DFT results

He [P6$_{3}$/mmc, No. 194]; LDA; cell volume per atom 10 Å3/atom
Ta$_{3}$Ir$_{4}$Ti [P4/mmm, No. 123]; r2SCAN; cell volume per atom 16 Å3/atom
AgCu$_{3}$Ga$_{3}$ [I4mm, No. 107]; r2SCAN; cell volume per atom 14 Å3/atom
ordered CdSe$_{0.5}$Te$_{0.5}$ [P3m1, No. 156]; PET-OMAD-S (machine-learned potential); cell volume per atom 31 Å3/atom